We ran DFT-r2SCAN on Ca₃In₂Si₃O₁₂ (Ia3̄d, No. 230) and found that its DOS effective mass md* of the conduction band is 0.44 mₑ, its conduction band effective density of states Nc at 300 K is 7.3e+18 per cm³, its E_CB2 − E_CB1 is 1.33 eV, its hole effective mass mh* is 14 mₑ, its mh* (DOS) is 24 mₑ and its valence band effective density of states Nv at 300 K is 3e+21 per cm³. We ran r²SCAN+rVV10 on Pu₂H₂Br₃Cl (P3m1, No. 156) and found that its DOS effective mass md* of the conduction band is 9.9 mₑ, its conduction band effective density of states Nc at 300 K is 7.8e+20 per cm³, its splitting between the lowest CB and the next like-spin CB is 0.02 eV, its mh* (DOS) is 23 mₑ, its valence band effective density of states Nv at 300 K is 2.8e+21 per cm³ and its valence-band separation Ev1 − Ev2 within the VBM spin channel is 0.03 eV. When LaPuO₂I₂ (P4mm, No. 99) is calculated with r²SCAN+rVV10, the DOS effective mass md* of the conduction band is 9.1 mₑ, the conduction band effective density of states Nc at 300 K is 6.9e+20 per cm³, the splitting between the lowest CB and the next like-spin CB is 0.03 eV, the hole effective mass mh* is 48 mₑ, the mh* (DOS) is 21 mₑ and the valence band effective density of states Nv at 300 K is 2.3e+21 per cm³. We ran DFT-r2SCAN on SrBeHf₂N₄ (Cmcm, No. 63) and found that its DOS effective mass md* of the conduction band is 0.41 mₑ, its conduction band effective density of states Nc at 300 K is 6.5e+18 per cm³, its E_CB2 − E_CB1 is 0.63 eV, its hole effective mass mh* is 0.64 mₑ, its mh* (DOS) is 0.81 mₑ and its valence band effective density of states Nv at 300 K is 1.8e+19 per cm³. We ran r²SCAN+rVV10 on NpOCl₄ (I4/m, No. 87) and found that its DOS effective mass md* of the conduction band is 12 mₑ, its conduction band effective density of states Nc at 300 K is 1.1e+21 per cm³, its splitting between the lowest CB and the next like-spin CB is 0.00 eV, its hole effective mass mh* is 4.2 mₑ, its mh* (DOS) is 6.7 mₑ and its valence band effective density of states Nv at 300 K is 4.3e+20 per cm³. When Cs₂VBr₂Cl₄ (I4/mmm, No. 139) is calculated with r²SCAN+U+rVV10, the DOS effective mass md* of the conduction band is 1.9 mₑ, the conduction band effective density of states Nc at 300 K is 6.8e+19 per cm³, the splitting between the lowest CB and the next like-spin CB is 0.14 eV, the opposite-spin CB edge relative to the overall CB minimum is 0.84 eV, the hole effective mass mh* is 3.5 mₑ and the mh* (DOS) is 2.4 mₑ. We ran r²SCAN+rVV10 on Cs3Na2PuBr9 (P-3m1) and found that its DOS effective mass md* of the conduction band is 9.6 mₑ, its conduction band effective density of states Nc at 300 K is 7.5e+20 per cm³, its splitting between the lowest CB and the next like-spin CB is 0.20 eV, its hole effective mass mh* is 2.9 mₑ, its mh* (DOS) is 8.1 mₑ and its valence band effective density of states Nv at 300 K is 5.8e+20 per cm³. We ran DFT-r2SCAN on Sr₃LuRhO₆ (R3̄c, No. 167) and found that its DOS effective mass md* of the conduction band is 15 mₑ, its conduction band effective density of states Nc at 300 K is 1.5e+21 per cm³, its E_CB2 − E_CB1 is 0.00 eV, its hole effective mass mh* is 2.3 mₑ, its mh* (DOS) is 2.5 mₑ and its valence band effective density of states Nv at 300 K is 9.9e+19 per cm³. When K3ReS4 (Cmc21) is calculated with r²SCAN+rVV10, the DOS effective mass md* of the conduction band is 2.5 mₑ, the conduction band effective density of states Nc at 300 K is 1e+20 per cm³, the splitting between the lowest CB and the next like-spin CB is 0.07 eV, the hole effective mass mh* is 5.1 mₑ, the mh* (DOS) is 9.7 mₑ and the valence band effective density of states Nv at 300 K is 7.6e+20 per cm³. We ran DFT-r2SCAN on Ba₂YO₃Br (P4/nmm, No. 129) and found that its DOS effective mass md* of the conduction band is 0.88 mₑ, its conduction band effective density of states Nc at 300 K is 2.1e+19 per cm³, its E_CB2 − E_CB1 is 0.49 eV, its hole effective mass mh* is 1.8 mₑ, its mh* (DOS) is 3.9 mₑ and its valence band effective density of states Nv at 300 K is 1.9e+20 per cm³. We ran DFT-r2SCAN on CaBi₁₅Ti₁₂O₄₈ (P1, No. 1) and found that its DOS effective mass md* of the conduction band is 2.3 mₑ, its conduction band effective density of states Nc at 300 K is 8.6e+19 per cm³, its splitting between the lowest CB and the next like-spin CB is 2.39 eV, its opposite-spin CB edge relative to the overall CB minimum is 2.39 eV, its hole effective mass mh* is 3.7 mₑ and its mh* (DOS) is 2.7 mₑ. We ran DFT-r2SCAN on Ba₂RhO₅ (Pnma, No. 62) and found that its DOS effective mass md* of the conduction band is 11 mₑ, its conduction band effective density of states Nc at 300 K is 9.4e+20 per cm³, its splitting between the lowest CB and the next like-spin CB is 0.00 eV, its hole effective mass mh* is 9.3 mₑ, its mh* (DOS) is 8.9 mₑ and its valence band effective density of states Nv at 300 K is 6.7e+20 per cm³. We ran r²SCAN+U+rVV10 on K₂PbVCl₈ (P2/m, No. 10) and found that its DOS effective mass md* of the conduction band is 3.6 mₑ, its conduction band effective density of states Nc at 300 K is 1.7e+20 per cm³, its splitting between the lowest CB and the next like-spin CB is 0.03 eV, its hole effective mass mh* is 1.8 mₑ, its mh* (DOS) is 3.5 mₑ and its valence band effective density of states Nv at 300 K is 1.7e+20 per cm³. When TlOsH₂Br₈ (C2/m, No. 12) is calculated with r²SCAN+rVV10, the DOS effective mass md* of the conduction band is 2.1 mₑ, the conduction band effective density of states Nc at 300 K is 7.6e+19 per cm³, the splitting between the lowest CB and the next like-spin CB is 0.08 eV, the hole effective mass mh* is 1.0 mₑ, the mh* (DOS) is 3.7 mₑ and the valence band effective density of states Nv at 300 K is 1.8e+20 per cm³. We ran r²SCAN+rVV10 on C₁₀H₁₈AuClCuN₄O₄ (C222₁, No. 20) and found that its DOS effective mass md* of the conduction band is 21 mₑ, its conduction band effective density of states Nc at 300 K is 2.4e+21 per cm³, its splitting between the lowest CB and the next like-spin CB is 1.60 eV, its mh* (DOS) is 21 mₑ, its valence band effective density of states Nv at 300 K is 2.4e+21 per cm³ and its valence-band separation Ev1 − Ev2 within the VBM spin channel is 0.41 eV. When LiAlB2O5 (C2/c) is calculated with DFT-r2SCAN, the DOS effective mass md* of the conduction band is 0.59 mₑ, the conduction band effective density of states Nc at 300 K is 1.1e+19 per cm³, the E_CB2 − E_CB1 is 1.68 eV, the hole effective mass mh* is 6.5 mₑ, the mh* (DOS) is 10 mₑ and the valence band effective density of states Nv at 300 K is 7.9e+20 per cm³.